Calculated properties

[DFT (PBE)] ordered MgSn0.5Si0.5O3 [#146], (0001) in-plane biaxial strain of +1.5% (remark: without LO-TO splitting): highest-frequency Γ mode without LO–TO splitting = 657 cm⁻¹
[MACE-MPA-0 (machine-learned potential)] Ru3IrO8 [#10]: V/N = 11 Å^3/atom